First-principles data

Task: estimate the r2SCAN meta-GGA result for hexagonal HgMgNd (space group P6̄2m, no. 189).
Answer: compression modulus 58 GPa

Task: estimate the r2SCAN meta-GGA result for the (201) surface plane of cubic V₆TiGe (space group Pm3̄, no. 200).
Answer: E_vac − EF 4.35 eV

Q: What does derived from AMSET without the carriers' screening of phonons (r²SCAN's bands fitted to HSE06's, with spin-orbit coupling), and from the phonons' Boltzmann equation (r²SCAN+rVV10) give for monoclinic TlSbP₂S₆ (space group P2₁, no. 4)?
A: The peak n-type ZT at room temperature with the calculated lattice thermal conductivity is 0.075.

Q: What does r2SCAN meta-GGA give for monoclinic AlGa₂InO₆ (space group C2/c, no. 15)?
A: The E_form is -2.30 eV/atom.

Task: estimate the r²SCAN, of the electrons alone, at long wavelengths result for tetragonal ZnCu₂SiTe₄ (space group I4̄, no. 82).
Answer: optical birefringence 0.010 and refractive index 3.319

Task: estimate the r²SCAN+rVV10 result for the (103) surface plane of tetragonal Ir₂Mn (space group I4/mmm, no. 139).
Answer: E_vac − EF 5.27 eV

Task: estimate the r2SCAN meta-GGA result for orthorhombic Pd₃Mo (space group Pmmn, no. 59).
Answer: ρ(300 K) for 8 nm × 8 nm wire (r2SCAN, SOC-corrected where applicable) 10.7 μΩ cm, electron transport relaxation time τtr at room temperature (Drude model, r2SCAN, incl. any SOC correction) 15.0 fs, phonon-limited resistivity at 77 K from the Ziman formula (r2SCAN, including any spin-orbit correction) 2.55 μΩ cm, plasma frequency (r2SCAN, with any SOC correction) 4.37 eV, d ln ρe-ph/dT at room temperature (r2SCAN, SOC-corrected where applicable) 0.363 % per K and r2SCAN electrical resistivity anisotropy ratio (max/min, including any SOC correction) 5.79

Q: What does r²SCAN+rVV10 give for orthorhombic GaCdSbS (space group Pmn2₁, no. 31)?
A: The volume per atom is 26.6 Å^3/atom.

Q: What does r²SCAN+rVV10 give for monoclinic ZrSe₃ (space group P2₁/m, no. 11)?
A: The net magnetic moment μ is 0.00 μB/atom.

Q: What does r²SCAN+rVV10 give for monoclinic InRh₂As (space group P2₁/c, no. 14)?
A: The compression modulus is 151 GPa.

Task: estimate the PBE0 result for tetragonal ZrPbO₄ (space group I4₁/a, no. 88).
Answer: calculated band gap Eg 3.87 eV

Q: What does phonons alone in PBEsol, at 300 K give for Ca2Er3Te6 (space group C2/m)?
A: The electronic mean free path ℓ at room temperature is 11.8 nm.

Task: estimate the r2SCAN meta-GGA result for the (221) surface plane of cubic Nb₃Sb (space group Pm3̄n, no. 223).
Answer: E_vac − EF 3.82 eV

Task: estimate the HSE06, on the structure from B3LYP, of the electrons alone, at long wavelengths result for Ba2ZnN2 (space group I4/mmm).
Answer: refractive index n (HSE06) 2.358 and birefringence Δn calculated with HSE06 0.463

Q: What does r2SCAN meta-GGA give for orthorhombic PtHf₃N (space group Cmcm, no. 63)?
A: The compression modulus is 196 GPa.

Task: estimate the HSE06 with independent particles, at long wavelengths result for tetragonal HfAmBa₂O₆ (space group P4/mmm, no. 123).
Answer: long-wavelength birefringence in the independent-particle approximation with HSE06 bands 0.053 and static refractive index (HSE06, independent-particle approximation) 2.03